Computed values

B31 RhGe, face: (0 1 1), rich: Rh
functional: r²SCAN
surface energy of the lowest termination of (011) at the Rh-rich limit: 1.34 J/m²
work function of the lowest termination of (011) at the Rh-rich limit: 4.58 eV